* CaHgI2 in R-3m: WC (remark: doubtful: it relaxed to a cell whose proportions differ from the given one's by over 8%) formation energy -1.29 eV per atom
* monoclinic RuOsTe₄ in P2/m, Sb(Os), substituted fraction x = 1/4: HSE06 calculated gap between filled and empty levels 0.000 eV
* cubic Y₂ZnAl in Fm3̄m: LDA density of states within about 0.4 eV of the Fermi level 0.675 states/eV per atom
* monoclinic In₄Ga₂PAs₅ in Pm: rSCAN (remark: doubtful: it includes the strain energy of another functional's geometry) formation energy -0.39 eV per atom
* tetragonal Hf₅Te₄ in I4/m, (110)-oriented surface, 22.5 Å thick layer: PBEsol surface energy 0.63 J/m²
* rhombohedral diindium trioxide in R3̄, (112̄0)-oriented surface, 5.5 Å thick layer: PBEsol electron affinity 5.39 eV [measured: In2O3 (Ia-3): electron affinity 4.5 eV]
* tetragonal CeRu₂P₂ in I4/mmm, (100)-oriented surface, 4.0 Å thick layer: HSE06 work function 4.22 eV
* orthorhombic Hf₄PdCu in Cmmm, Pd(Cu)⁰, supercell size: 36 atoms: r2SCAN density of states within about 0.4 eV of the Fermi level 0.605 states/eV per atom